DFT results

## CaMnSSe (space group Cm)
AM05 results
largest local magnetic moment (spin contribution): 4.245 Bohr magnetons

## plumbous oxide, isolated sheet, +1% in-plane biaxial strain
LDA results
valence band maximum below the vacuum level: 4.97 eV

## HfPtS4 (space group No. 10), under biaxial strain of +0.8% in the (100) plane
GW (G0W0@LDA) results
remark: doubtful: the step to a band edge, which was taken from another method's bands, may not hold here
calculated Eg (direct): 1.423 eV

## pyrite-type palladium diantimonide
r2SCAN results
lowest zone-center optical phonon frequency (negative if imaginary): 66.73 cm-1

## RuIr5 (space group No. 12), ε = -3.6% along [001], all other strain components zero
r2SCAN results
nearest-neighbor distance averaged over all atoms: 2.633 angstrom
minimum first-shell coordination distance d_min of Ru: 2.631 angstrom
distance from Ru to its farthest first-shell neighbor: 2.717 angstrom

## In3GaSe3S (space group No. 156), under biaxial strain of +1.2% in the (0001) plane
PBE+D3(BJ) results
strain perpendicular to the (0001) plane: -0.928 %

## Pt3NiSi4 (space group No. 6), under biaxial strain of +2% in the (001) plane, other dimensions fixed
PET-MAD-S 1.6 (machine-learned potential) results
E_strain: 12.78 meV per atom
⟨σ∥⟩ (tension positive): 6.839 GPa

## InLiO (space group No. 123)
r2SCAN results
ρ_calc: 5.753 g/cm^3
nearest-neighbor distance averaged over all atoms: 2.151 angstrom
a-axis lattice constant: 2.983 angstrom
c: 4.469 angstrom
average nearest-neighbor distance at the 2-coordinate Li site: 2.109 angstrom